Calculated properties

[SCAN+rVV10] As6 Ga3 In4 Sb1 in Cm, Se_As center (site 2 of 6), substitution level 1/18 (remark: doubtful: it includes the strain energy of another functional's geometry): energy of substitution = 0.02 eV
[r²SCAN] Al8 La1 Sc3 in P3m1, Hf_Sc center (next to 12 Al, 1 La and 3 Sc), substitution level 1/9: energy of substitution = 0.20 eV
[HSE] Ag1 Ba1 Ge2 Mg1 in I-4m2, In_Ge center, substitution level 1/18: energy of substitution = 0.34 eV
[DFT-LDA] RbLi2BiCl6 in R-3, Pb substituting for Bi, 1 in 4 (remark: doubtful: it includes the strain energy of another functional's geometry): energy of substitution = 0.96 eV